{"formula": "SrHfNiAs2", "sg": "I-4m2", "xc": "vdW-DF2", "E_form [eV atom⁻¹]": -0.82}
{"formula": "Li2SnMg2Te4", "sg": "C2/m", "xc": "r2SCAN meta-GGA", "mass per unit volume [g cm⁻³]": 4.051, "average nearest-neighbor distance [angstrom]": 2.823, "lattice parameter along the a axis [angstrom]": 16.17, "b-axis lattice constant [angstrom]": 4.392, "lattice constant c [angstrom]": 9.224, "conventional-cell β [°]": 120.1}